DFT results

Compound	Space group	Method	Result
tetragonal Ti<sub>2</sub>Nb	I4/mmm	r²SCAN+SOC	formation energy 0.08 eV/atom
monoclinic Sn<sub>3</sub>Ge<sub>3</sub>S<sub>4</sub>Te<sub>2</sub>	Cm	PET-OMat-S (machine-learned potential)	elastic Debye temperature 193.4 K